Calculated properties

When Sc substituting for In (site 1 of 2) in In3Te4 (R-3m) (16.7% Sc) is calculated with rVV10, the density of states within about 0.4 eV of the Fermi level is 0.369 states/eV per atom. We ran r2SCAN on the Rb2PoBr6 (1 1 1) surface (Fm-3m, No. 225) (18.7 Å slab) and found that its electron affinity is 3.81 eV. We ran r2SCAN on Pd on the Ga site (PdGa) in chalcopyrite GaCuTe2 (I-42d, No. 122) (site fraction 1/10) and found that its lattice constant a is 5.992 Å, its lattice constant c is 12.11 Å, its mean distance from the doped site to its 4 nearest neighbours is 2.617 Å and its change in volume per atom is -0.526 %. When ordered NiGa0.8Al0.2 (P4/mmm, No. 123) is calculated with MACE-MPA-0 (machine-learned potential), the shear modulus (Hill average) is 41.92 GPa, the Young's modulus (Hill average) is 115.5 GPa, the elastic constant C11 is 176.8 GPa, the elastic constant C12 is 150.1 GPa, the elastic constant C13 is 147.1 GPa and the elastic constant C33 is 178.3 GPa. When a neutral Zn vacancy (VZn) (site 1 of 3) in Zn3Mg2S4Se (Imm2, No. 44) (30-atom simulation cell) is calculated with r2SCAN, the net spin moment of the cell is 2 μB and the largest spin moment on one atom is 0.313 μB. We ran PBEsol+DMFT on the Fe2ScYCGe2 (0 1 0) surface (Cm, No. 8) (3.9 Å slab) and found that its largest lasting moment of a d shell in the paramagnet is 0.481 μB, its largest instantaneous moment of a d shell is 1.826 μB and its mass enhancement of the quasiparticles is 1.310. We ran HSE06 on Pb3SnSe2Te2 (Cm) and found that its calculated band gap is 0.80 eV. When Ag on the Pt site (AgPt) in PtSr2H4 (I4/mmm, No. 139) (site fraction 1/5) is calculated with r²SCAN+rVV10, the substitution energy is 1.72 eV.